Compound & Space group & System & Functional & Remark & Net moment [μB per atom] & observed \\
\hline
Mn$_{3}$Pt$_{4}$Ni & Cmmm & +1.2% [100] uniaxial strain & r2SCAN & - & 0.00 & - \\
Fe$_{2}$Pt$_{5}$Zn & I4/mmm & - & PBEsol & - & 0.82 & - \\
double perovskite Cs$_{2}$NaSmCl$_{6}$ & - & under 8 GPa pressure & r2SCAN & - & 0.50 & - \\
SrVF$_{6}$ & Fm-3m & - & r2SCAN & - & 0.12 & - \\
MnBeSeTe & P3m1 & - & PBEsol & - & 1.19 & - \\
Mg$_{2}$LaSmCu$_{4}$ & P-6m2 & -1% [0001] uniaxial strain & PBEsol & - & 0.75 & - \\
Ni$_{5}$Si & Cmmm & (001)-plane biaxial strain: +0.8% & PBEsol & - & 0.11 & - \\
Ba$_{3}$Ni$_{2}$O$_{5}$ & Immm & - & r2SCAN & - & 0.10 & - \\
Fe$_{3}$Pt$_{2}$Ni$_{5}$ & P4/mmm & - & r2SCAN & - & 1.27 & - \\
Fe$_{14}$AlSn & Cmmm & (010)-plane biaxial strain: -2% & HSE06 & - & 2.36 & - \\
Co$_{2}$Pt & P-3m1 & - & PBEsol+SOC & - & 1.21 & - \\
CoRuCu16 & C2/m & - & HSE12s & - & 0.18 & - \\
Br6 Rb2 U1 & No. 225 & - & TM & - & 0.22 & - \\
Fe$_{3}$Se$_{4}$ & Fd-3m & - & optPBE-vdW & not the ground state & 0.74 & Fe3Se4 (ordered NiAs type, C2/m): saturation moment per atom = 0.0986 μB \\
antiperovskite Co$_{4}$N & - & - & r2SCAN & - & 1.35 & - \\
Mg$_{2}$CrTaN$_{4}$ & P2/m & -1.5% [100] uniaxial strain & HSE06 & - & 0.00 & - \\